Computed values

Formula & Space group & System & Method & Energy of formation [eV] \\
\hline
scheelite scandium vanadate & - & neutral O monovacancy, O-rich & r2SCAN+rVV10 & 4.12 \\
MgAuZn2 & Cmcm & neutral Mg vacancy, Mg-rich & DFT-r2SCAN & 1.47 \\
rhombohedral ThHfN2 & R-3m & neutral N monovacancy, N-rich & DFT-r2SCAN & 4.08 \\
Ni2ZrAl & Fm-3m & neutral Ni vacancy, Ni-rich & DFT-r2SCAN & 0.69 \\
rhombohedral SmBN2 & R-3c & neutral N monovacancy, N-rich & DFT-r2SCAN & 4.72 \\
cubic Ti3NiAl2N & Fd-3m & neutral N monovacancy, N-rich & DFT-r2SCAN & 4.75 \\
hexagonal Ho3Ge2Si3 & P-62c & neutral Si monovacancy, Si-rich & DFT-r2SCAN & 0.54 \\
triclinic Ag2HgSnTeSe3 & P1 & neutral Ag monovacancy, Ag-rich & r2SCAN+rVV10 & 0.47 \\
monoclinic In5As3S3 & Cm & neutral S monovacancy, S-rich & DFT-r2SCAN & 2.35 \\
Sc2SiSe & Cmcm & neutral Sc vacancy, Sc-rich & DFT-r2SCAN & 1.76 \\
tetragonal MgAg5Zn4 & P4/mmm & neutral Ag monovacancy, Ag-rich & DFT-r2SCAN & 0.34 \\
cubic Nd3Ni6Ga2 & Im-3m & neutral Ni monovacancy, Ni-rich & DFT-r2SCAN & 1.10 \\